1. monoclinic ZrO5Se (C2/c): r2SCAN electron polaron mass 2.9 m_e